DFT results

Task: estimate the HSE12 result for Sr incorporated on the Ba sublattice (10-fold site) in VBa3O5 in No. 140 (substitution level 1/12) (remark: doubtful).
Answer: theoretical largest energy gap near the Fermi level 3.081 eV

Q: What does r²SCAN+D3(BJ) give for In2AlSe3 in No. 1?
A: The E_form is -0.73 eV/atom.